Computed values

Formula; Symmetry; Case; Theory; Remark; Result
Ho12Si5S28; P1; -; HSE06 hybrid DFT; 4f levels left out; calculated E_g (with SOC) 2.71 eV
Sr2GaTaO6; I4/m; -; r2SCAN meta-GGA; -; ΔE_f -3.05 eV atom⁻¹
InGaAl2O6; Pna21; -; DD-r2SCANH with spin-orbit coupling; -; excess of the smallest direct bandgap over the fundamental bandgap at the DD-r2SCANH level 0.01 eV
MgRh2Sb; Fm-3m; (331) surface; r2SCAN+rVV10; -; work function φ 4.05 eV
Lu17Al6MoO36; P1; -; r2SCAN meta-GGA; -; atomic volume 12.3 A^3/atom
CdGaON; Pca21; -; derived from HSE06, and from the study of doping limits (r2SCAN, against HSE06's band edges); -; width of the Fermi-level window between the doping limits 1.12 eV
Gd3YO6; R-3; -; r2SCAN+U, at the ground state's structure; -; estimated energy of the trivalent cerium 5d state below the bottom of the conduction band -0.11 eV
Mn3MoS6; P-1; -; r2SCAN meta-GGA; -; "maximum on-site magnetic moment 3.73 μ_B; μ_0M_s 0.00 T; absolute value of the spin polarization at E_F 0.00 %; magnetic energy difference ΔE = E_other − E_FM (lowest-energy other order) -8 meV per magnetic atom"
Co2SiO4; Pnma; (100) surface, slab: large; r2SCAN meta-GGA; -; "E_ads(C) from r2SCAN 4.86 eV; E_ads(O) from r2SCAN 1.79 eV; r2SCAN-calculated ΔΔE_ads(C − O) 3.067 eV"
BaPbTi2O6; I4mm; (110) face; G₀W₀@r2SCAN, with the vacuum from r2SCAN; "from the mean of two faces 2.3 eV apart; a learned potential puts a cut that couldn't be used 0.21 J/m² lower"; "ionisation potential of the most stable crystal face from one-shot GW 5.86 eV; electron affinity from one-shot GW 2.17 eV"
NiIr3; I4/mmm; -; r2SCAN+rVV10; -; atomic volume 13.3 A^3/atom
Bi2AsS2; P-1; (001) surface; r2SCAN+rVV10; -; "ionisation potential from a semi-local functional 5.79 eV; electron affinity at the semilocal level 5.10 eV"